Computed values

Within HSE06 on r2SCAN+rVV10 geometries, Hf0.5Zr0.5O2 in the antipolar Pbca structure with a cation-site Ti doping level of 12.5% (clamped to the polar phase's (001) plane at +2% biaxial strain, in its own lowest orientation, one quasi-random Hf14Zr14Ti4O64 cell) (remark: not checked against measurements) is found to have a total energy relative to the ferroelectric orthorhombic (Pca2_1) film of 17.6 meV per formula unit. Bismuth at the titanium position in rhombohedral BaTiO3 was studied in r2SCAN with HSE06 band edges (remark: this method missed its lab check on levels), where its zero-phonon line for electron capture in charge state 0 equals 2.04 eV, its Franck–Condon shift for electron capture at charge 0 equals 0.88 eV, its mean phonon energy of the q → q − 1 electron-capture transition with q = 0 equals 88 meV, its Huang–Rhys factor S (lower bound, electron capture, q = 0) equals 9.9, its classical electron capture barrier for charge state 0 equals 0.38 eV and its emission bandwidth at 300 K for electron capture by a center of charge 0 equals 0.68 eV. Within r2SCAN+rVV10, atomic N adsorbed on bare InAs(110) (coverage 0.64 per nm²) (remark: a bond of the surface opens) is found to have a total Bader charge summed over the adsorbate atoms, net of nuclear charge of -1.40 e, a VL shift upon adsorption of -0.02 eV and an absolute Hirshfeld spin moment of the adsorbate of 0.28 μB. Within HSE06, a pair made of titanium at the zirconium position and a missing oxygen atom in monoclinic ZrO2 (charge -1, spin 1/2, on the O site with 3 Zr at a mean 2.09 Å, about C1 symmetry, nucleus: Zr with 6 O at 2.04 to 2.29 Å, 3.85 Å from the atom with the most spin) (remark: hardly checked against measurements for such a metal; the isotropic part is numerically unsure by about 3 MHz; the isotropic part lacks core polarization) is found to have a zirconium-91 principal hyperfine coupling (smallest in magnitude) of 25.2 MHz, an intermediate-magnitude principal value of the ⁹¹Zr hyperfine tensor of 31.4 MHz and a ⁹¹Zr principal hyperfine coupling constant of largest magnitude of 40.3 MHz. A metal with a share of the trapped electrons at an O vacancy (charge 0) in non-crystalline In-Ga oxide of metal composition In:Ga = 1:5 was studied in LAK ΔSCF on r2SCAN geometries (remark: not checked against measurements; a learned potential made the glass; some sites include a lasting rearrangement of the glass), where its mean In 3d core-level binding-energy shift over 11 In sites (relative to the In mean in the defect-free film) equals -0.34 eV, its In 3d CLS (min. of 11 In sites, site BE minus average In BE in the defect-free film) equals -0.71 eV, its In 3d binding energy minus its mean over In atoms in the defect-free film, highest of 11 sites where the atom in question is In equals 0.02 eV, its site-to-site variation (1σ) in the In 3d core-level shift across the 11 sites where the atom in question is In equals 0.25 eV, its mean shift in In 3d core-electron binding energy (ΔCEBE) across the 7 sites whose first coordination shell is 4 O, measured from the In average in the defect-free film equals -0.33 eV and its mean shift in In 3d core-electron binding energy (ΔCEBE) across the 3 sites whose first coordination shell is 5 O, measured from the In average in the defect-free film equals -0.49 eV. Within DD-r2SCAN, a pair made of zinc at the indium position and zirconium at the indium position in cubic In2O3 (in its lowest form at each charge) (remark: the supercell may bias an open shell's anisotropy; not checked against measurements) is found to have a lower bound over defect orientations of the formation energy change per unit tensile biaxial strain in the (001) plane, charge +1, Fermi level at VBM of 7 meV/%, a (dE_f/dε_∥)_max over orientations, (001) biaxial strain, tension positive, q = +1, EF = E_VBM of 60 meV/%, a rate of change of the formation energy with uniaxial-stress tensile strain along [110], q = +1, Fermi energy at the valence band edge, lowest value over orientations of 0 meV/% and a max ∂E_form/∂ε for [110] uniaxial stress, tension positive, maximum taken over orientations, charge state q = +1, εF = VBM of 28 meV/%. Within r2SCAN+rVV10, a loss peak (mostly the O-H stretch of OH bonded to Al; the lower in wavenumber of 2 such) in the infrared difference spectrum (after less before, reacting groups only, field normal to the surface, 20 cm-1 line width) of the step Al-O-H* + HfCl4 → Al-O-HfCl3* + HCl (earlier: AlMe3 monomer binds at O-H and loses Me as CH4, then H2O replaces the grafted group's Me with OH, releasing CH4 (twice)) on α-cristobalite SiO2(101) surface with 4.9 single silanol groups per nm² (1.6 nm² cell) (remark: such values missed their lab check in r2SCAN+rVV10; the product may have lower forms) is found to have a harmonic normal-mode frequency of 3874 cm⁻¹. a 180° (11-20) domain wall in the R3c phase of LiNbO3 (the Y wall, at -1% biaxial strain across the polar axis) was studied in PBEsol, where its DW width 2ξ from tanh fit equals 2.5 Å. Decohesion at a (111) layer of iridium atoms substituting for rhodium in Rh (Fm-3m) (4.0 Ir per nm² or 1 per 4 primitive cells of the plane, neutral cell, cut between atomic planes 2.19 Å apart) was studied in r²SCAN (remark: this method missed its lab check), where its relaxed ΔW_sep per Ir atom (bulk-to-surface E_seg, negative if embrittling) equals 0.12 eV and its relative shift of the relaxed separation work from the pure-crystal value equals 1.7 %. Within r2SCAN-D4//ωB97X-D3(BJ), gaseous SbH(tBu)2 (name: bis(tert-butyl)hydridoantimony) (remark: not checked against measurements; the ion is at best metastable) is found to have an adiabatic electron affinity (EA_a) of -0.18 eV and a vertical detachment energy (VDE) of the anion of 0.64 eV. Within LAK with a full core hole on r2SCAN geometries, an O atom (neighbours Zn at 2.08 Å (which has 4 O), In at 2.11 Å (4 O), In at 2.11 Å (5 O), In at 2.35 Å (6 O); 1.98 Å from the defect) at an O vacancy (charge +2; the missing O was bonded to 2 In and 2 Zn; nearest metals Zn at 2.1 Å, In at 2.3 Å, In at 2.3 Å, Zn at 2.4 Å and Zn at 3.5 Å) in amorphous 2:1:3 indium-gallium-zinc oxide (1 eV broadening, energy scale calibrated to ZnO's measured peak) (remark: such values missed their lab check; a learned potential made the glass) is found to have an O K-edge absorption onset at a cross section of 0.25 Mb of 531.28 eV, a spectral centroid Ec of the oxygen K-edge absorption in the range 528 to 548 eV of 538.34 eV, an O K-edge XAS peak position (1st of 4 peaks) of 533.0 eV, an O K-edge NEXAFS peak energy (2nd peak out of 4) of 535.3 eV, an energy of the 3rd of 4 peaks in the O K-edge XAS spectrum of 539.3 eV and an energy of the 4th of 4 peaks in the oxygen K-edge X-ray absorption spectrum of 543.0 eV. Within PBEsol on r2SCAN+rVV10 geometries, a freestanding Hf0.5Zr0.5O2 membrane with (101) faces and 8 cation layers, derived from the polar oIII polymorph (Pca2_1) (polar axis c, Hf and Zr in alternate planes, with 3 NH3 taken up on each face per 37 Å² cell) (remark: not checked against measurements; it may have no barrier to the lower form; some molecules are loosely bound and turn easily; sensitive to the arrangement of H; only metastable) is found to have a ΔE_vac (P+ surface minus P− surface) of -0.95 eV.